With DFT (PBE), we obtain for RbNaH2O2 (space group Pm) (-2% uniaxial strain along [001]) an E(ε) − E(0) of 0.563 meV/atom and a uniaxial stress (+ tensile, − compressive) of -0.475 GPa. Calculations on ordered Hf$_{0.25}$Zr$_{0.5}$Ti$_{0.25}$O$_2$ (space group No. 3) (+0.75% [010]/[001] shear strain) with MACE-MPA-0 (machine-learned potential) yield an E(ε) − E(0) of 0.095 meV/atom and a shear stress σ$_s$ of 0.296 GPa. Calculations on LuCsC$_2$O$_6$ (space group No. 15) (uniaxially strained by +2% along [100]) with DFT (r2SCAN) yield an E(ε) − E(0) of 0.473 meV/atom and a uniaxial stress (+ tensile, − compressive) of 0.659 GPa. Calculations on Sn$_2$HfSiO$_8$ (space group No. 65) ((001) in-plane biaxial strain of -1.5%) with MACE-MPA-0 (machine-learned potential) yield an E(ε) − E(0) of 5.489 meV/atom and a ⟨σ$_∥$⟩ (tension positive) of -5.309 GPa. With rev-vdW-DF2, we obtain for GeSb2S2Te2 (space group R3m) (+2% biaxial strain in the (0001) plane) an E(ε) − E(0) of 5.462 meV/atom and a ⟨σ$_∥$⟩ (tension positive) of 1.613 GPa. With MACE-MPA-0 (machine-learned potential), we obtain for Ti$_4$C$_3$N (space group No. 166) (-2.25% equibiaxial strain in (0001), other strain components zero) an E(ε) − E(0) of 23.19 meV/atom and a ⟨σ$_∥$⟩ (tension positive) of -17.29 GPa. With PET-OMat-S (machine-learned potential), we obtain for SiGe (space group P-6m2) (-0.8% uniaxial strain along [11-20]) an E(ε) − E(0) of 0.636 meV/atom and a uniaxial stress (+ tensile, − compressive) of -1.105 GPa. With PET-OMat-S (machine-learned potential), we obtain for PtFeGd (space group No. 74) (+2.4% equibiaxial strain in (001), other strain components zero) an E(ε) − E(0) of 16.90 meV/atom and a ⟨σ$_∥$⟩ (tension positive) of 5.899 GPa. Calculations on ordered Mg$_{0.5}$Zn$_{0.5}$O (space group No. 156) ((0001) in-plane biaxial strain of +1.6%) with rigid-ion Morse (force field) yield an E(ε) − E(0) of 2.429 meV/atom and a ⟨σ$_∥$⟩ (tension positive) of 1.850 GPa. Calculations on CsCl-type LaHg (space group Pm-3m) (-1.5% biaxial strain in the (001) plane) with CHGNet 0.3.0 (machine-learned potential) yield an E(ε) − E(0) of 0.068 meV/atom and a ⟨σ$_∥$⟩ (tension positive) of -0.100 GPa. With DFT (PBE), we obtain for α-quartz SiO2 (space group P3221) (+2% uniaxial strain along [0001]) an E(ε) − E(0) of 1.191 meV/atom and a uniaxial stress (+ tensile, − compressive) of 1.785 GPa. Calculations on strontium lanthanum gallate (space group No. 107) ((110) in-plane biaxial strain of -1.5%) with DFT (PBEsol) yield an E(ε) − E(0) of 5.819 meV/atom and a ⟨σ$_∥$⟩ (tension positive) of -4.500 GPa. Calculations on ordered Sn$_{0.5}$Si$_{0.5}$O$_2$ (space group No. 31) ((001) in-plane biaxial strain of -1.2%) with rigid-ion Morse (force field) yield an E(ε) − E(0) of 3.649 meV/atom and a ⟨σ$_∥$⟩ (tension positive) of -4.894 GPa. Calculations on ordered Si$_{0.5}$Ge$_{0.25}$Sn$_{0.25}$ (space group No. 115) ((110) in-plane biaxial strain of +1%) with DFT (r2SCAN) yield an E(ε) − E(0) of 1.887 meV/atom and a ⟨σ$_∥$⟩ (tension positive) of 1.296 GPa. Calculations on Cu$_2$SrO$_2$ (space group No. 141) ((110) in-plane biaxial strain of -2%) with rigid-ion Morse (force field) (remark: doubtful: it relaxed to a cell whose proportions differ from the given one's by over 8%) yield an E(ε) − E(0) of 4.604 meV/atom and a ⟨σ$_∥$⟩ (tension positive) of -2.721 GPa. Calculations on MgZn3O4 (space group Cm) (+1% uniaxial strain along [001]) with SevenNet-l3i5 (machine-learned potential) yield an E(ε) − E(0) of 0.435 meV/atom and a uniaxial stress (+ tensile, − compressive) of 1.136 GPa. Calculations on In$_2$ScY$_3$N$_6$ (space group No. 47) ((001) in-plane biaxial strain of +1%) with DFT (r2SCAN) yield an E(ε) − E(0) of 2.784 meV/atom and a ⟨σ$_∥$⟩ (tension positive) of 3.615 GPa. Calculations on ordered Hf$_{0.5}$Ti$_{0.5}$GeSi (space group No. 22) (uniaxially strained by -1% along [100]) with PET-OMat-S (machine-learned potential) yield an E(ε) − E(0) of 1.162 meV/atom and a uniaxial stress (+ tensile, − compressive) of -2.347 GPa. With MACE-MPA-0 (machine-learned potential), we obtain for TiCoPtAl (space group Pmmm) (-2.4% biaxial strain in the (001) plane) an E(ε) − E(0) of 13.93 meV/atom and a ⟨σ$_∥$⟩ (tension positive) of -7.081 GPa. Calculations on brookite TiO2 (space group Pbca) (+3% uniaxial strain along [010], other dimensions held) with rigid-ion Morse (force field) yield an E(ε) − E(0) of 9.822 meV/atom and a uniaxial stress (+ tensile, − compressive) of 9.521 GPa. With PET-MAD-S 1.6 (machine-learned potential), we obtain for rhombohedral perovskite rubidium germanium iodide ((10-10) in-plane biaxial strain of -3%) an E(ε) − E(0) of 3.869 meV/atom and a ⟨σ$_∥$⟩ (tension positive) of -0.515 GPa. With PBE+D3(BJ), we obtain for SnTiSe$_4$ (space group No. 156) (+2% equibiaxial strain in (0001), other strain components zero) an E(ε) − E(0) of 6.448 meV/atom and a ⟨σ$_∥$⟩ (tension positive) of 2.307 GPa. Calculations on YSc2GaN4 (space group C2/m) (-3.6% uniaxial strain along [001]) with MACE-MPA-0 (machine-learned potential) yield an E(ε) − E(0) of 14.88 meV/atom and a uniaxial stress (+ tensile, − compressive) of -11.47 GPa. Calculations on Cu2O (space group Pn-3m) (+4.5% biaxial strain in the (001) plane) with DFT (PBEsol) yield an E(ε) − E(0) of 7.522 meV/atom.